Calculated properties

a free-standing (001) slab of polar orthorhombic (Pca21) ZrO₂ with 6 cation layers (c as polar axis, both surfaces F-substituted, each with 2 × (2 F for one O) per 27 Å², P+ and P− faces as cut) was studied in one-shot HSE06 on r²SCAN+rVV10 orbitals and geometries (remark: not checked against measurements; the film left that phase as it relaxed, and what it became depends on the search; rough, as the bare film leaves this phase), where its energy change from the bare film (per O replaced by 2 F, taking up HF and giving off H2O, negative if favorable) equals -2.496 eV. Within HSE06 on r²SCAN+rVV10 geometries, a free-standing (011) film of 8 cation layers cut from polar orthorhombic (Pca21) HfO2 (polar axis c, in-plane lattice relaxed, with areas as cut, with 1 × (OH⁻ added on the positive face and H⁺ added on the negative face) per 37 Å² cell) (remark: not checked against measurements; rough, as the bare film leaves this phase) is found to have an energy change from the bare film (per pair of charges put on the faces, taking up H2O, negative if favorable) of 0.625 eV. a free-standing (001) film of 6 cation layers cut from tetragonal (P42/nmc) Hf0.5Zr0.5O2 (indexed on a 3.6 × 3.6 × 5.2 Å cell, Hf and Zr in alternate planes, with 4 H2O taken up on each face per 26 Å² cell) was studied in PBEsol on r²SCAN+rVV10 geometries (remark: the same calculation in r2SCAN+rVV10 missed its lab check; the film left that phase as it relaxed, and what it became depends on the search), where its energy change from the bare film (per H2O taken up, negative if favorable) equals -1.074 eV.